* Zn at the Σ5 (001) twist GB in fcc Cu, 1 solute atom per 0.64 nm²: r2SCAN meta-GGA (remark: not checked against measurements) FS segregation energy with the solute in its most stable site on either fracture surface, substitutional site in bulk Cu as zero (negative = bound) -0.27 eV
* In at the Cu(111)/TaN(0001) coincidence interface with N-terminated WC-type TaN, interfacial solute density of one atom per 0.66 nm², 4:3 surface cells in coincidence at 30°, TaN side strained by -0.6% and -0.6%: r2SCAN meta-GGA (remark: not checked against measurements; an idealized interface, with no sites tried inside the TaN; the fracture surfaces are metastable) fracture-surface segregation energy of a solute from a substitutional site in bulk Cu to the TaN fracture surface, negative if bound -1.46 eV